First-principles data

crystal, symmetry, system, theory, DOS within ~0.4 eV of EF [states/eV per atom]
Ba2ZnAl7, P-4m2, "neutral Al vacancy (site 1 of 5), 40-atom cell", PBEsol, 0.347
trigonal Al5InN3P3, No. 156, "antimony substitutional on phosphorus (Sb_P) (next to 3 Al and 1 In), 1/12 substitution", HSE06, 0.054